formula; symmetry; theory; result
Ni3Y2P; Fmmm; r2SCAN; "interband contribution to ε_2 at 3 eV 8.5; interband contribution to ε_2 at 5 eV 6.7"
Ga2Ir2MgSr; P-3m1; r2SCAN; "interband contribution to ε_2 at 3 eV 8.6; interband contribution to ε_2 at 5 eV 5.6"
Rh4MgY3; R-3m; r2SCAN; "interband contribution to ε_2 at 0.5 eV 61; interband contribution to ε_2 at 0.75 eV 42; interband contribution to ε_2 at 1 eV 41; interband contribution to ε_2 at 1.25 eV 26; interband contribution to ε_2 at 1.5 eV 16; interband contribution to ε_2 at 2 eV 11"
Pt2MgCa8; C2/m; r2SCAN; "interband contribution to ε_2 at 0.5 eV 72; interband contribution to ε_2 at 0.75 eV 51; interband contribution to ε_2 at 1 eV 34; interband contribution to ε_2 at 1.25 eV 20; interband contribution to ε_2 at 1.5 eV 14; interband contribution to ε_2 at 2 eV 7.5"
Co3Ga2Ge2; Immm; r2SCAN; "interband contribution to ε_2 at 3 eV 9.7; interband contribution to ε_2 at 5 eV 14"
Mo3B2; Immm; r2SCAN; "interband contribution to ε_2 at 0.5 eV 88; interband contribution to ε_2 at 0.75 eV 59; interband contribution to ε_2 at 1 eV 44; interband contribution to ε_2 at 1.25 eV 34; interband contribution to ε_2 at 1.5 eV 31; interband contribution to ε_2 at 2 eV 23"
Au8Cu3; C2/m; r2SCAN; "interband contribution to ε_2 at 0.5 eV 56; interband contribution to ε_2 at 0.75 eV 22; interband contribution to ε_2 at 1 eV 7.8; interband contribution to ε_2 at 1.25 eV 4.1; interband contribution to ε_2 at 1.5 eV 2.5; interband contribution to ε_2 at 2 eV 6.4"
GaTiZr; P63/mmc; r2SCAN; "interband contribution to ε_2 at 0.5 eV 32; interband contribution to ε_2 at 0.75 eV 21; interband contribution to ε_2 at 1 eV 30; interband contribution to ε_2 at 1.25 eV 27; interband contribution to ε_2 at 1.5 eV 27; interband contribution to ε_2 at 2 eV 20"
Nb4Co4Si7; I4/mmm; r2SCAN; "interband contribution to ε_2 at 3 eV 14; interband contribution to ε_2 at 5 eV 12"
Sn2InK6; R-3m; r2SCAN; "interband contribution to ε_2 at 0.5 eV 5.5; interband contribution to ε_2 at 0.75 eV 11; interband contribution to ε_2 at 1 eV 7.6; interband contribution to ε_2 at 1.25 eV 6.4; interband contribution to ε_2 at 1.5 eV 21; interband contribution to ε_2 at 2 eV 6.6"
Ga12RuY4; Im-3m; r2SCAN; "interband contribution to ε_2 at 3 eV 16; interband contribution to ε_2 at 5 eV 9.2"
AuCuMnCr; I-4m2; r2SCAN; "interband contribution to ε_2 at 3 eV 19; interband contribution to ε_2 at 5 eV 6.4"